Simulation summary

Hf2Si3C5 (R3m) / SCAN / hole mass (harmonic mean over directions) 0.500 m_e
Ta<sub>2</sub>HfC<sub>3</sub> (I4/mmm, no. 139) / PET-OMat-S (machine-learned potential) (remark: without LO-TO splitting) / highest zone-center phonon frequency 640 cm⁻¹